First-principles data

H2PO4⁻ binding to [La(H2O)9]³⁺ in water (giving [La(H2PO4)(H2O)8]²⁺ + H2O), ligand, in any protonation state: phosphate by LC-ωPBE-D3(BJ)/SMD//B3LYP-D4 with no outer waters (remark: the same calculation in ωB97M-V/SMD missed its lab check; the method's mean absolute error on like measurements is 8.8 log units) => log10 of the binding constant at 25 °C 4.1
gaseous NiO2, name: nickel dioxide by B2GP-PLYP-D3(BJ)//ωB97X-D3(BJ) (remark: not checked against measurements; the double hybrid and the other functionals disagree; a ground state's spin is unsure) => anion vertical detachment energy 4.21 eV